| crystal | system | method | remark | result |
|---|---|---|---|---|
| clean Mo(110) surface | band of the symmetric C-H stretch of CH3 bonded to O (one mode per cell) at the reacting site before the step OMe* → O* + CH3* (earlier: OMe is adsorbed alone), 1.1 nm² surface cell | rev-vdW-DF2 | such values missed their lab check in r2SCAN+rVV10 | harmonic wavenumber 2925 cm-1 |
| (101)-oriented alpha-cristobalite SiO2 with 4.9 Q3 Si-OH surface sites per nm² | band of the O-H stretch of OH bonded to Si (one mode per cell) at the reacting site before the step O-Ru(C5H5)(CO)2* + H2O → O-Ru(OH)(CO)2* + CpH (earlier: RuCpEt(CO)2 binds at O-H and loses Et as C2H6), 1.6 nm² surface cell | r2SCAN+rVV10 | such values missed their lab check in r2SCAN+rVV10 | harmonic wavenumber 3790 cm-1; anharmonic vibrational frequency in the Morse approximation 3600 cm-1; harmonic vibrational frequency upon H-to-D isotopic substitution 2760 cm-1 |
| β-phase Si3N4 (0001) surface with areal densities of 6.0 NH2/nm² and 6.0 NH/nm² | band of the symmetric C-H stretch of CH3 bonded to O (2 modes per cell) at the reacting site after the step N-H* + SiPh(OMe)3 → N-SiPh(OMe)2* + MeOH, 1.5 nm² surface cell | r2SCAN+rVV10 | such values missed their lab check in r2SCAN+rVV10; the product may have lower forms | intensity-weighted mean harmonic frequency 2982 cm-1; anharmonic vibrational frequency in the Morse approximation 2850 cm-1; harmonic vibrational frequency upon H-to-D isotopic substitution 2136 cm-1 |
| Si(100)-(2×1), with one H on each dimer atom | band of the Ru-C stretch of CH bonded to two C and Ru (mixed with the skeletal bend at CH bonded to two C and Ru; one mode per cell) at the reacting site after the step Si-H* + Ru(EtCp)(dmpd) → Si-Ru(EtCp)* + Hdmpd (dmpd = 2,4-dimethylpentadienyl), 1.2 nm² cell | rev-vdW-DF2 | the product may have lower forms | harmonic wavenumber 408 cm-1 |
| clean Rh(111) surface | band of the antisymmetric deformation of CH3 bonded to C (the higher in wavenumber of 2 such; 3 modes per cell) at the reacting site after the step ZnEt2 → ZnEt* + Et*, 1.0 nm² surface cell | DFT-PBEsol | such values missed their lab check in r2SCAN+rVV10; the product may have lower forms | intensity-weighted mean harmonic frequency 1421 cm-1 |
| a-InGaZnO4 terminated by OH at an areal density of 6.9 nm⁻² | band of the bend of OH bonded to Ga and Hf (the higher in wavenumber of 2 such; one mode per cell) at the reacting site after the step O-H* + HfCl4 → O-HfCl3* + HCl, 1.2 nm² surface cell | rev-vdW-DF2 | such values missed their lab check in r2SCAN+rVV10; one small patch, and a learned potential made the glass; the product may have lower forms | harmonic wavenumber 865 cm-1 |
| clean Ir(111) surface | gain peak (mostly the C-O stretch of CO bonded to three Ir) in the infrared difference spectrum (after less before, reacting groups only, field normal to the surface, 20 cm-1 line width) of the step CoCp(CO)2 → Co(C5H5)(CO)* + CO*, 1.0 nm² surface cell | r2SCAN+rVV10 | such values missed their lab check in r2SCAN+rVV10; the product may have lower forms | harmonic wavenumber 1726 cm-1 |
| ferroelectric orthorhombic HfO2 | (H_i + H_i) complex, charge -2, C1 symmetry, local vibrational mode: the 3rd highest of 6 | DFT (r2SCAN) | - | harmonic wavenumber 1400 cm-1; vibrational wavenumber in the harmonic approximation using a cell with 96 sites and a single k point 1398 cm-1; harmonic LVM frequency ω after D substitution of both H atoms in the defect 1008 cm-1 |